1. the gas-phase dissociative ionization e⁻ + TMCTS → C3H13O4Si4⁺ (SMILES C[SiH]1O[SiH]O[SiH](C)O[SiH](C)O1) (rearranged) + CH3 + 2 e⁻, parent molecule: 2,4,6,8-tetramethylcyclotetrasiloxane: B2GP-PLYP-D3(BJ)//ωB97X-D3(BJ) (remark: not checked against measurements) thermochemical reaction threshold ΔE(0 K) 9.49 eV
2. gas-phase dissociative electron attachment e⁻ + ZnMe(dmp) → Zn(dmp) + CH3⁻, dmp: 3-dimethylaminopropyl: ωB97M-V//ωB97X-D3(BJ) (remark: not checked against measurements) thermochemical reaction threshold ΔE(0 K) 3.17 eV
3. gas-phase dissociative ionization e⁻ + AlH3(NHMe2) → AlH3 + HNMe2⁺ + 2 e⁻: PBE0-D3(BJ)//ωB97X-D3(BJ) (remark: not checked against measurements) thermochemical reaction threshold ΔE(0 K) 9.41 eV
4. gas-phase electron-impact dissociative ionization SiH2(NSi2H6) + e⁻ → NSi2H6⁺ (rearranged) + SiH2 + 2e⁻: B2GP-PLYP-D3(BJ)//ωB97X-D3(BJ) (remark: not checked against measurements) thermochemical reaction threshold ΔE(0 K) 9.55 eV
5. gas-phase dissociative electron attachment e⁻ + allyl → CH2=C=CH2 + H⁻, parent molecule: allyl radical: B2GP-PLYP-D3(BJ)//ωB97X-D3(BJ) (remark: not checked against measurements) thermochemical reaction threshold ΔE(0 K) 1.86 eV
6. gas-phase dissociative ionization e⁻ + ZrCl(NMe2) → Zr(NMe2) + Cl⁺ + 2 e⁻: CCSD(T)//ωB97X-D3(BJ) (remark: not checked against measurements; a ground state's spin is unsure) thermochemical reaction threshold ΔE(0 K) 17.98 eV
7. the gas-phase ion-pair formation e⁻ + AlClBr → AlCl⁺ + Br⁻ + e⁻: ωB97M-V//ωB97X-D3(BJ) (remark: not checked against measurements) thermochemical reaction threshold ΔE(0 K) 8.16 eV
8. the gas-phase dissociative electron attachment e⁻ + BH2Ph → BHPh⁻ + H: r2SCAN-D4//ωB97X-D3(BJ) (remark: not checked against measurements) thermochemical reaction threshold ΔE(0 K) 3.42 eV
9. dissociative ionization of gaseous AuCl(N2) by electron impact to give rearranged Au(N2)⁺, neutral Cl and 2 outgoing electrons: CCSD(T)//ωB97X-D3(BJ) (remark: not checked against measurements) thermochemical reaction threshold ΔE(0 K) 12.15 eV
10. the gas-phase dissociative ionization e⁻ + TiMeF2 → TiF2 + CH3⁺ + 2 e⁻: r2SCAN-D4//ωB97X-D3(BJ) (remark: not checked against measurements) thermochemical reaction threshold ΔE(0 K) 12.84 eV
11. the gas-phase dissociative ionization e⁻ + GeH2(OMe) → GeH(OMe)⁺ + H + 2 e⁻: B2GP-PLYP-D3(BJ)//ωB97X-D3(BJ) (remark: not checked against measurements) thermochemical reaction threshold ΔE(0 K) 10.39 eV
12. dissociative electron attachment to gas-phase ReOCl2 yielding O⁻ and ReCl2: CCSD(T)//ωB97X-D3(BJ) (remark: not checked against measurements; some of this molecule's thresholds have a large triples correction) thermochemical reaction threshold ΔE(0 K) 5.06 eV